Computed values

Calculations on the reaction AsH* → As* + H* (decomposition of an adsorbed fragment; the group's H moves to a surface Si atom that is two bonds from its site) bridging the two atoms of one dimer (Si and Si) on otherwise adsorbate-free Si(001)-(2×1) (2.36 nm² surface cell) with r2SCAN+rVV10 (remark: its electronic state is in doubt; the path was followed in a higher electronic state) yield a zero-point correction to the reaction energy of 0.01 eV.
Calculations on the reaction Cl* + H* → HCl(g) (recombinative desorption) at neighbouring atoms of two dimers in one row (Si-Cl and Ge-H) on H-terminated Si(001)-(2×1) except at the reaction site (2.36 nm² surface cell) with r2SCAN+rVV10 yield a zero-point correction to the reaction energy (to the separated products) of -0.07 eV.